DFT-r2SCAN gives LiVIrGa in F-43m, no. 216 an energy separation between the two highest valence bands of 1.96 eV.